Calculated properties

Crystal	Symmetry	System	Theory	Remark	Theoretical E_gap [eV]	measured
MnGa₃(100) surface	P4₂/mnm	film thickness 6.2 Å	HSE06	-	0.00	-
Al₂BAs₃	I4̄m2	-	HSE06	-	1.50	-
ScZrRuCo	P4mm	-	mBEEF	-	0.00	-
BaCaCoNaN	Imma	-	AM05	-	0.00	-
HfAu₅(100) surface	C2/m	film thickness 8.8 Å	r2SCAN+SOC	-	0.00	-
Be₂HgZnSe₄(010) surface	Cm	film thickness 3.9 Å	HISS+SOC	-	3.83	-
SrRuNiO₆	P312	-	HSE06	-	0.00	-
Pd3AuIn	Cmcm	(100) surface, 9.2 Å film	HSE06	-	0.00	-
Fr₂NbSeBr₅(100) surface	I4mm	film thickness 3.8 Å	HSE12	-	2.98	-
Ag₂SnS₂Te(100) surface	Cmc2₁	film thickness 6.1 Å	HSE06	-	2.26	-
BaCo₂F₆(112̄0) surface	P3̄1m	film thickness 10.6 Å	HISS	-	6.23	-
Ni5Pt3Sn8	C2/m	-	HSE06	-	0.00	-
Li₂CaBr₄	C2/m	-	HISS	-	6.46	-
Ta2Pt4Ni3	C2/m	-	r2SCAN	-	0.00	-
U₂N₂Te(101) surface	I4/mmm	film thickness 7.3 Å	HSE06	doubtful	1.34	-
Sr2AuCu	P21/m	(010) surface, 8.9 Å film	PBEsol	-	0.00	-
ScAl2N3	Cm	-	HSE06	-	4.86	-
Ta₅Mo(110) surface	P4/mmm	film thickness 9.2 Å	HISS	-	0.00	-
Pd₅Cu₄(110) surface	I4/mmm	film thickness 5.7 Å	PBEsol+DMFT	-	0.00	-
NiPtBi₂(112̄0) surface	P3̄m1	film thickness 10.7 Å	optB86b-vdW	-	0.00	-
TlInTiF₆	Cm	-	HISS	-	3.84	-
BaCaSn	Pnma	(001) surface, 19.1 Å film	r2SCAN	-	0.58	-
In₄GaP₄Sb(100) surface	Imm2	film thickness 4.2 Å	HSE12s+SOC	-	1.12	-
Sc₂PtSn(010) surface	P2₁/m	film thickness 6.6 Å	PBEsol	-	0.00	-
KScSe₂	P3̄m1	-	N12-SX	-	2.38	-
AuAg₂Sn	I4̄m2	-	MS-PBEl	-	0.00	-
V₂CrS₆	C2/m	2D sheet, 2-layer stack	rVV10	-	0.00	-
KLi₂AsBr₆(101̄0) surface	R3̄	film thickness 7.7 Å	HSE03	-	2.07	-
FeB-type zirconium monogermanide(001) surface	-	film thickness 13.4 Å	HSEsol	-	0.00	bulk ZrGe (Pnma): band gap = 0 eV (metallic, no gap)
MgZrRh(001) surface	Pnma	film thickness 8.2 Å	LDA	-	0.00	-
SrMnGe(100) surface	P4/nmm	film thickness 7.9 Å	HSE06	-	0.00	-
Mg₂Cd₃Se₃Te₂	R3m	-	HISS	-	1.55	-